MACE-MPA-0 (machine-learned potential) gives CuInLa2 (P4/mmm) an elastic constant C44 of 26.48 GPa, a Poisson's ratio (Hill average) of 0.318, a longitudinal speed of sound in a polycrystal of 3.187 km/s, a transverse speed of sound in a polycrystal of 1.646 km/s and an elastic Debye temperature of 181.7 K.

PET-OMAD-S (machine-learned potential) gives CSi3 (P-4m2) an elastic constant C44 of 101.8 GPa.

GGA-PBE gives Cd2HgZnSe4 (P3m1) an elastic constant C44 of 13.50 GPa, a Poisson's ratio (Hill average) of 0.348, a longitudinal speed of sound in a polycrystal of 3.370 km/s, a transverse speed of sound in a polycrystal of 1.627 km/s and an elastic Debye temperature of 178.3 K.

revPBE predicts that rock-salt ScSb (Fm-3m) has an elastic constant C44 of 22.99 GPa, a Poisson's ratio (Hill average) of 0.270, a longitudinal speed of sound in a polycrystal of 4.518 km/s, a transverse speed of sound in a polycrystal of 2.534 km/s and an elastic Debye temperature of 283.6 K.

MACE-MPA-0 (machine-learned potential) predicts that AlO3Ti (R3c) has an elastic constant C44 of 74.76 GPa.

GGA-PBEsol predicts that 3C-Ag has an elastic constant C44 of 53.18 GPa, a Poisson's ratio (Hill average) of 0.367, a longitudinal speed of sound in a polycrystal of 3.929 km/s, a transverse speed of sound in a polycrystal of 1.801 km/s and an elastic Debye temperature of 236.5 K. Experiment gives it a C44 of 46.1 GPa (single crystal), a Poisson's ratio of 0.37 (fcc, annealed), a longitudinal speed of sound of 3.65 km/s (isotropic), a transverse speed of sound of 1.59 km/s (polycrystal, 293 K) and a Debye temperature of 220 K (approximate value).

PET-OMat-S (machine-learned potential) predicts that Al6As5GaSb2 (R3m) has an elastic constant C44 of 31.35 GPa, a Poisson's ratio (Hill average) of 0.251, a Vickers hardness (empirical estimate) of 5.293 GPa, a longitudinal speed of sound in a polycrystal of 5.156 km/s, a transverse speed of sound in a polycrystal of 2.973 km/s and an elastic Debye temperature of 334.3 K.

MEAM (force field) gives CoMnNi (P3m1) an elastic constant C44 of 58.84 GPa, a Poisson's ratio (Hill average) of 0.330, a longitudinal speed of sound in a polycrystal of 5.722 km/s, a transverse speed of sound in a polycrystal of 2.881 km/s and an elastic Debye temperature of 427.6 K.